HSE06 gives K5Li3O4 (P-43m) (remark: doubtful: the cell and its end members may not have kept one structure) an alloy formation enthalpy from the Fm-3m parent compounds Li2O and K2O of 346.8 meV atom⁻¹.
r2SCAN predicts that K3LiO2 (Pn-3m) (remark: doubtful: the cell and its end members may not have kept one structure) has an alloy formation enthalpy from the Fm-3m parent compounds Li2O and K2O of 261.2 meV atom⁻¹.